Computed values

Formula, Space group, System, Functional, Remark, Result
Al, No. 225, "Y diffusion by exchange with a vacancy, on the Al sublattice, in a pair with one Al vacancy", PBEsol on r²SCAN geometries, the same calculation in r2SCAN missed its lab check on differences between solutes, intrinsic diffusion activation energy (equilibrium vacancies) 1.05 eV; E_a for diffusion at constant c_v 0.36 eV
Ni2Al3 intermetallic, No. 164, "In diffusion by exchange with a vacancy, In_Ni + V_Ni start, lowest-energy pair with In on the Al site, rich limits from the elemental phases or spontaneous vacancy formation, competing phases ignored", optB86b-vdW on r²SCAN geometries, the same calculation in r2SCAN missed its lab check; an upper bound; diffusion in real samples may be far faster, "activation energy of diffusion with equilibrium vacancies, Ni-rich 3.50 eV; activation energy of diffusion with equilibrium vacancies, Al-rich 1.96 eV"
Hf, No. 194, "Fe diffusion by exchange with a vacancy, on the Hf sublattice, in a pair with one Hf vacancy", optB86b-vdW on r²SCAN geometries, the same calculation in r2SCAN missed its lab check on differences between solutes, intrinsic diffusion activation energy (equilibrium vacancies) 2.93 eV; E_a for diffusion at constant c_v 0.61 eV
titanium silicide TiSi2, No. 63, "Ir diffusion by exchange with a vacancy, substituting for Ti, with an Ti vacancy partner, cell setting a < c < b, rich conditions bounded by the elemental phases or by spontaneous vacancy formation, other compounds neglected", RPBE on r²SCAN geometries, the same calculation in r2SCAN missed its lab check; diffusion in real samples may be far faster, "activation energy of diffusion with equilibrium vacancies, Ti-rich 6.01 eV; activation energy of diffusion with equilibrium vacancies, Si-rich 4.63 eV"